Compound & Symmetry & Theory & Remark & Result \\
\hline
Cu$_{2}$CdSnTe$_{3}$S & Cm & r2SCAN+rVV10 & - & gap slope with pressure 22.5 meV/GPa; computed gap slope with log volume -1.27 eV; computed least direct gap slope with log volume -2.27 eV; hydrostatic bulk modulus 56.3 GPa \\
Sr$_{2}$ScTaS$_{6}$ & P2$_{1}$/c & r2SCAN & - & gap slope with pressure -13.7 meV/GPa; computed gap slope with log volume 1.04 eV; computed least direct gap slope with log volume 0.91 eV; hydrostatic bulk modulus 75.3 GPa \\
CaY$_{2}$HfO$_{6}$ & R3 & r2SCAN & - & gap slope with pressure 13.6 meV/GPa; computed gap slope with log volume -1.87 eV; computed least direct gap slope with log volume -1.38 eV; hydrostatic bulk modulus 138 GPa \\
ZnV2O2F8 & P-1 & r2SCAN+rVV10 & - & gap slope with pressure -34.6 meV/GPa; computed gap slope with log volume 0.59 eV; computed least direct gap slope with log volume 0.46 eV; hydrostatic bulk modulus 17.1 GPa \\
Cs2TaCl6 & Fm-3m & r2SCAN+rVV10 & - & gap slope with pressure -49.9 meV/GPa; computed gap slope with log volume 0.79 eV; computed least direct gap slope with log volume 0.21 eV; log moment slope with log volume 0.03; hydrostatic bulk modulus 15.9 GPa \\
C26H32N2O8 & P-1 & r2SCAN+rVV10 & - & gap slope with pressure -87.2 meV/GPa; computed gap slope with log volume 1.08 eV; computed least direct gap slope with log volume 0.99 eV; hydrostatic bulk modulus 12.4 GPa \\
YAgO$_{2}$ & P6$_{3}$/mmc & r2SCAN & - & gap slope with pressure 18.5 meV/GPa; computed gap slope with log volume -2.10 eV; computed least direct gap slope with log volume -3.80 eV; hydrostatic bulk modulus 113 GPa \\
K$_{2}$MnCl$_{2}$F$_{2}$ & I4/mmm & r2SCAN+U & - & gap slope with pressure 67.0 meV/GPa; computed gap slope with log volume -2.15 eV; computed least direct gap slope with log volume -2.42 eV; log moment slope with log volume 0.03; hydrostatic bulk modulus 32.1 GPa \\
MgAl$_{4}$VO$_{8}$ & R3m & r2SCAN+U & - & gap slope with pressure 24.8 meV/GPa; computed gap slope with log volume -5.00 eV; computed least direct gap slope with log volume -5.41 eV; log moment slope with log volume 0.04; hydrostatic bulk modulus 202 GPa \\
TaCoBa4O8 & Cmmm & r2SCAN+U & - & gap slope with pressure -0.1 meV/GPa; computed gap slope with log volume 0.01 eV; computed least direct gap slope with log volume -0.20 eV; log moment slope with log volume 0.03; hydrostatic bulk modulus 101 GPa \\
MgZnHfO4 & Imma & r2SCAN & - & gap slope with pressure 26.8 meV/GPa; computed gap slope with log volume -4.14 eV; computed least direct gap slope with log volume -4.14 eV; hydrostatic bulk modulus 154 GPa \\
NH$_{4}$K$_{5}$Zn$_{4}$Sn$_{5}$S$_{17}$ & I-4m2 & r2SCAN+rVV10 & - & gap slope with pressure 14.4 meV/GPa; computed gap slope with log volume -0.33 eV; computed least direct gap slope with log volume -0.18 eV; hydrostatic bulk modulus 22.9 GPa \\
Sr$_{2}$GaTiS$_{5}$ & Cmc2$_{1}$ & r2SCAN & - & gap slope with pressure -18.0 meV/GPa; computed gap slope with log volume 0.94 eV; computed least direct gap slope with log volume 0.93 eV; log moment slope with log volume 0.18; hydrostatic bulk modulus 52.1 GPa \\
BaSnO$_{2}$ & P2$_{1}$/c & r2SCAN & - & gap slope with pressure -42.3 meV/GPa; computed gap slope with log volume 2.18 eV; computed least direct gap slope with log volume 1.76 eV; hydrostatic bulk modulus 51.7 GPa \\
CoSbS (cobalt sulfoantimonide) & P2$_{1}$3 & r2SCAN & - & gap slope with pressure 0.4 meV/GPa; computed gap slope with log volume -0.05 eV; computed least direct gap slope with log volume -0.09 eV; hydrostatic bulk modulus 119 GPa \\
VO(H$_{2}$PO$_{4}$)$_{2}$ & P4/ncc & r2SCAN+U & - & gap slope with pressure -66.6 meV/GPa; computed gap slope with log volume 3.06 eV; computed least direct gap slope with log volume 3.02 eV; log moment slope with log volume 0.22; hydrostatic bulk modulus 45.9 GPa \\
Cu$_{2}$HfS$_{3}$ & P2$_{1}$/m & r2SCAN & - & gap slope with pressure -42.7 meV/GPa; computed gap slope with log volume 2.47 eV; computed least direct gap slope with log volume 1.01 eV; hydrostatic bulk modulus 58.0 GPa \\
RbSm$_{2}$CuSe$_{4}$ & Cmcm & r2SCAN+rVV10 & 4f levels left out & gap slope with pressure -41.5 meV/GPa; computed gap slope with log volume 2.07 eV; computed least direct gap slope with log volume 1.40 eV; hydrostatic bulk modulus 50.0 GPa \\
RbNa2BO3 & Pmmn & r2SCAN & - & gap slope with pressure 114 meV/GPa; computed gap slope with log volume -6.17 eV; computed least direct gap slope with log volume -6.44 eV; hydrostatic bulk modulus 54.1 GPa \\
CaBiF$_{6}$ & R-3 & r2SCAN & - & gap slope with pressure 106 meV/GPa; computed gap slope with log volume -0.27 eV; computed least direct gap slope with log volume 0.00 eV; log moment slope with log volume -0.01; hydrostatic bulk modulus 2.5 GPa \\
Al$_{2}$Se$_{5}$ & I4/m & r2SCAN+rVV10 & - & gap slope with pressure 18.5 meV/GPa; computed gap slope with log volume -0.52 eV; computed least direct gap slope with log volume -0.93 eV; hydrostatic bulk modulus 27.9 GPa \\
Ca3Ta2O8 & I41/a & r2SCAN & - & gap slope with pressure 19.3 meV/GPa; computed gap slope with log volume -2.51 eV; computed least direct gap slope with log volume -2.66 eV; hydrostatic bulk modulus 130 GPa \\
C$_{13}$H$_{13}$NO$_{2}$S & P2$_{1}$ & r2SCAN+rVV10 & - & gap slope with pressure -58.9 meV/GPa; computed gap slope with log volume 0.71 eV; computed least direct gap slope with log volume 0.71 eV; hydrostatic bulk modulus 12.0 GPa \\
Mg$_{5}$VO$_{6}$ & C2/m & r2SCAN+U & - & gap slope with pressure 39.8 meV/GPa; computed gap slope with log volume -6.76 eV; computed least direct gap slope with log volume -6.93 eV; log moment slope with log volume 0.05; hydrostatic bulk modulus 170 GPa \\
NaLuS$_{2}$ (sodium lutetium sulfide) & R-3m & r2SCAN & - & gap slope with pressure -52.5 meV/GPa; computed gap slope with log volume 2.69 eV; computed least direct gap slope with log volume 1.89 eV; hydrostatic bulk modulus 51.2 GPa \\
CoGeSe & P2$_{1}$ & r2SCAN & - & gap slope with pressure 2.3 meV/GPa; computed gap slope with log volume -0.28 eV; computed least direct gap slope with log volume -0.60 eV; hydrostatic bulk modulus 123 GPa \\
C12H6N4O2Zn & Pc & r2SCAN+rVV10 & - & gap slope with pressure -150 meV/GPa; computed gap slope with log volume 2.91 eV; computed least direct gap slope with log volume 2.67 eV; hydrostatic bulk modulus 19.4 GPa \\
NaNb$_{3}$Te$_{4}$O$_{16}$ & P2$_{1}$/m & r2SCAN & - & gap slope with pressure -36.6 meV/GPa; computed gap slope with log volume 1.98 eV; computed least direct gap slope with log volume 1.73 eV; hydrostatic bulk modulus 54.0 GPa \\
Sc$_{3}$RhS$_{6}$ & R-3 & r2SCAN & - & gap slope with pressure -18.8 meV/GPa; computed gap slope with log volume 1.43 eV; hydrostatic bulk modulus 76.1 GPa \\
CoSeO3·H2O & P21/c, No. 14 & r2SCAN+U+rVV10 & - & gap slope with pressure -29.0 meV/GPa; computed gap slope with log volume 0.79 eV; computed least direct gap slope with log volume 0.95 eV; log moment slope with log volume 0.03; hydrostatic bulk modulus 27.4 GPa \\
TiMnPtAl & F-43m & r2SCAN & - & gap slope with pressure 10.1 meV/GPa; computed gap slope with log volume -2.09 eV; computed least direct gap slope with log volume -0.91 eV; hydrostatic bulk modulus 208 GPa \\
MgGaF$_{5}$ & C222$_{1}$ & r2SCAN & - & gap slope with pressure 63.7 meV/GPa; computed gap slope with log volume -5.63 eV; computed least direct gap slope with log volume -6.11 eV; hydrostatic bulk modulus 88.4 GPa \\